Within r2SCAN, MoCu6O8 [Pm-3] is found to have a density of 6.27 g/cm³, an energy above competing phases of 141 meV/atom and a cohesive energy of 4.38 eV/atom.

Within r2SCAN+rVV10, wurtz-kesterite SnZnLi2S4 is found to have a density of 3.21 g/cm³, an energy above competing phases of -5 meV/atom and a cohesive energy of 3.64 eV/atom. In experiments on SnZnLi2S4 (phase not stated), the density is 3.173 g/cm³ (calculated from X-ray cell).

Within r2SCAN+rVV10, Ag2AsSe3 [P21/c] is found to have a density of 6.10 g/cm³, an energy above competing phases of 73 meV/atom and a cohesive energy of 2.97 eV/atom.

RuSi4P4 [P1] was studied in r2SCAN, where its density equals 3.70 g/cm³, its energy above competing phases equals -76 meV/atom and its cohesive energy equals 4.69 eV/atom.

Within r2SCAN, ScNb4C4 [I4/m] is found to have a density of 6.73 g/cm³, an energy above competing phases of -10 meV/atom, a cohesive energy of 7.44 eV/atom and a states at Fermi level of 0.20 per eV per atom.

Fe13Rh3 [P4/mmm] was studied in r2SCAN, where its density equals 8.68 g/cm³, its energy above competing phases equals 5 meV/atom, its cohesive energy equals 4.93 eV/atom and its states at Fermi level equals 0.39 per eV per atom.

Within r2SCAN, Sc2OSe2 [Pnma] is found to have a density of 4.69 g/cm³, an energy above competing phases of 60 meV/atom and a cohesive energy of 5.72 eV/atom.

SmSbO4 [P2_1/c] was studied in r2SCANh, where its density equals 7.22 g/cm³ and its energy above competing phases equals -65 meV/atom.